- Mo5Ru2 (C2/m): DFT (r2SCAN) average distance from the Ru site to its 12 nearest neighbors 2.742 angstrom
- Co4Ni3Ru (P2/m): DFT-PBEsol average distance from the Ru site to its 12 nearest neighbors 2.506 angstrom
- RuNi2Cu5 (C2/m): DFT (r2SCAN) average distance from the Ru site to its 12 nearest neighbors 2.556 angstrom
- Li3MgRu4Zn4 (Cm): DFT (r2SCAN) average distance from the Ru site to its 12 nearest neighbors 2.717 angstrom
- RuAgCu2 (P2/m): DFT-PBEsol average distance from the Ru site to its 12 nearest neighbors 2.668 angstrom
- Ru2Co2Ni5 (C2/m): DFT-PBEsol average distance from the Ru site to its 12 nearest neighbors 2.502 angstrom
- RuMn3Ag2 (Pm): DFT-PBEsol average distance from the Ru site to its 12 nearest neighbors 2.736 angstrom